Calculated properties

* InGaZnO4 (amorphous, quench rate = 3 K/ps), O atom (bonded to 2 In and 2 Zn at 2.03 to 2.21 Å), quenched structure 5, no defects: LAK on r²SCAN geometries (remark: such values missed their lab check; a learned potential made the glass) NQCC C_Q for ¹⁷O 2.98 MHz
* amorphous multicomponent oxide with In, Ga and Zn cations in a mole ratio of 2:1:2, O atom (bonded to 3 In and 1 Ga; 3.16 Å from the defect) at an O vacancy holding one H (charge -1; as H on metal; the missing O was bonded to 3 In and 1 Ga; nearest metals Ga at 1.6 Å, In at 2.2 Å, In at 2.4 Å, In at 2.5 Å and Ga at 3.4 Å): r²SCAN (remark: such values missed their lab check; a learned potential made the glass; it may ionize in a larger cell; metals trap two of the electrons, and in HSE06 such forms are almost never as stable as charge +1; includes a lasting rearrangement of the glass) NQCC C_Q for ¹⁷O -2.55 MHz, asymmetry parameter η of the electric field gradient tensor 0.84
* a-GaZnO (Ga:Zn = 2:1), O atom (neighbours Ga at 1.85 Å (which has 4 O), Ga at 1.87 Å (3 O), Zn at 2.17 Å (6 O); 2.92 Å from the defect) at an O vacancy (charge 0; the missing O was bonded to 2 Ga and 1 Zn; nearest metals Ga at 1.5 Å, Ga at 1.7 Å, Zn at 2.2 Å, Ga at 3.2 Å and Ga at 3.3 Å): r²SCAN (remark: such values missed their lab check; a learned potential made the glass) NQCC C_Q for ¹⁷O -3.72 MHz, asymmetry parameter η of the electric field gradient tensor 0.63
* amorphous multicomponent oxide with In, Ga and Zn cations in a mole ratio of 1:1:2, O atom (bonded to 2 In and 2 Zn at 2.03 to 2.11 Å), quenched structure 1, no defects: r²SCAN with semicore states (remark: such values missed their lab check; a learned potential made the glass) NQCC C_Q for ¹⁷O -2.06 MHz